First-principles data

According to one-shot HSE06 on r2SCAN+rVV10 orbitals and geometries, a substrate-free HfO2 film 3 cation layers thick, cut parallel to the (101) plane of the monoclinic P21/c crystal (uncovered surfaces) (remark: not checked against measurements; the film left that phase as it relaxed, and what it became depends on the search; the k-mesh can miss a band edge) has an ionization energy averaged over both surfaces of 8.54 eV, an electron affinity averaged over both surfaces of 2.91 eV and a theoretical band gap E_g (counting any surface states) of 5.63 eV.

According to r2SCAN+rVV10, a substrate-free ZrO2 film 5 cation layers thick, cut parallel to the (-111) plane of the monoclinic P21/c crystal (each surface carrying 4 added HF per 44 Å²) (remark: not checked against measurements; sensitive to the arrangement of H; the k-mesh can miss a band edge) has an ionization energy averaged over both surfaces of 6.81 eV, an electron affinity averaged over both surfaces of 2.52 eV and a theoretical band gap E_g (counting any surface states) of 4.30 eV.

At the r2SCAN+rVV10 level, an unsupported 8-cation-layer (101) slab cleaved from ferroelectric o-Hf0.5Zr0.5O2 (Pca21) (bare faces, alternately stacked Hf and Zr planes, polar direction parallel to c) (remark: the same calculation in HSE06 missed its lab check; the k-mesh can miss a band edge) shows an ionisation energy I from bulk E_v at the surface with positive bound charge of 5.60 eV and an IE from the bulk valence band edge (P⁻ face) of 7.72 eV.